Simulation summary

PTaO4 in Cmcm, #63
functional: PBE
K_0: 136 GPa

Ga2TeSe in R3m, at 8 GPa
functional: PBE+D3(BJ)
cell volume per atom: 23.2 A^3/atom

MgCdNF in P3m1, on the lattice of MgZnNF
functional: r²SCAN
remark: doubtful
mean density of states in a window of roughly ±0.2 eV centred on E_F: 0.069 states/eV per atom

beta-MoSi2, +3% (0001) biaxial strain
functional: PBE
length of lattice vector a: 4.756 angstrom
c lattice constant: 6.503 angstrom
mass per unit volume: 5.948 g/cm3
mean nearest-neighbor separation: 2.560 angstrom
min. Si–1NN distance: 2.553 angstrom
longest center-to-vertex distance in the Si coordination polyhedron: 2.771 angstrom
measured: unstrained MoSi2 (CrSi2 type, P6222): a = 4.605, c = 6.56 Å (low-temperature phase); unstrained MoSi2 (β, CrSi2 type, P6222): density = 6.32 g/cm³